DFT results

We ran r2SCAN meta-GGA on Bi4Se4I3Cl (Pm) and found that its conduction-band effective mass is 0.38 m0.
We ran GGA-PBEsol on ZnCs4As2 (R-3m) and found that its conduction-band effective mass is 0.27 m0.
We ran GGA-PBEsol on MgCaNa2Br6 (R3) and found that its conduction-band effective mass is 0.31 m0.
We ran r2SCAN meta-GGA on VCrCsCl6 (P312) (remark: doubtful) and found that its conduction-band effective mass is 6.46 m0.
When IrSc6O12 (R-3) is calculated with GGA-PBEsol (remark: doubtful), the conduction-band effective mass is 2.41 m0.
We ran DFT-LDA on WMo3Se4Te4 (Cm) (remark: doubtful) and found that its conduction-band effective mass is 0.54 m0.
We ran rVV10 on an isolated sheet of ordered Hf0.25Zr0.75S2 (P2/m) (number of layers: 1) (remark: doubtful) and found that its conduction-band effective mass is 0.51 m0.
We ran mTASK on an isolated sheet of Ga2RaBr6 (R3) (thickness of 4 layers) (remark: doubtful) and found that its conduction-band effective mass is 3.40 m0.
We ran SG4 on Mg2HgZnTe4 (P3m1) and found that its conduction-band effective mass is 0.07 m0.
When Fr2TlAlF6 (Fm-3m) is calculated with r2SCAN meta-GGA, the conduction-band effective mass is 1.08 m0.
When CaTl2PbBr6 (R3) is calculated with DFT-LDA (remark: doubtful), the conduction-band effective mass is 1.05 m0.
When Rb3TaSe3Te (Cmc21) is calculated with r2SCAN meta-GGA, the conduction-band effective mass is 1.04 m0.
We ran r²SCAN+D3(BJ)-ATM+SOC on an isolated sheet of ZnSnS2 (Cm) (number of layers: 1) and found that its conduction-band effective mass is 0.35 m0.
When SnMg4GeO8 (F-43m) is calculated with r2SCAN meta-GGA, the conduction-band effective mass is 0.33 m0.
We ran DFT-LDA on AsSCl (P3m1) and found that its conduction-band effective mass is 0.48 m0.
When AsSe2 (C2/m) is calculated with r²SCAN+rVV10, the conduction-band effective mass is 0.25 m0.